Computed values

Rb3AsSe4 (space group No. 217) / r2SCAN+rVV10 / relative mass taken up as O2 in the first step 6.4 %
ZnGe5As2 (space group No. 115) / r2SCAN+rVV10 / relative mass taken up as O2 in the first step 22.1 %